trigonal NiPtS2Br2(10-10) [P-3m1, No. 164] was studied in r²SCAN+rVV10, where its surface energy σ equals 0.83 J m⁻².
triclinic Cs11BaYZr5As12 [P1, No. 1] was studied in r2SCAN, where its E_hull (compound itself excluded from the hull) equals 31 meV/atom and its atomization energy per atom equals 3.48 eV/atom.
Within Boltzmann equation in PET-OMat, on a structure that the potential relaxed and DFT didn't, AgFeO2 [R-3m] (temperature: 300, grain: 50) is found to have a mean lattice thermal conductivity κL at 300 K (BTE, machine learning potential) of 19.67 W/m-K, a maximum directional lattice thermal conductivity κ_lat at T = 300 K (BTE with MLIP force constants) of 25.80 W/m-K, a lattice thermal conductivity along the least conductive direction at 300 K (BTE, machine-learned potential) of 16.60 W/m-K, an anisotropy factor κ_lat(max)/κ_lat(min) at T = 300 K from the BTE with MLIP force constants of 1.55, a MLIP-BTE average κ_lat at 300 K with no isotope scattering of 19.86 W/m-K and an average phonon linewidth-to-frequency ratio at 300 K from the Boltzmann transport equation with a machine-learned interatomic potential of 1.69 %.
monoclinic HfTi2O6 [P2_1/c, No. 14] was studied in HSE06, where its computed minimum direct band gap equals 4.10 eV, its computed electronic band gap Eg with SOC included equals 4.09 eV, its theoretical density equals 5.99 g/cm³ and its E_hull (compound itself excluded from the hull) equals 33 meV/atom.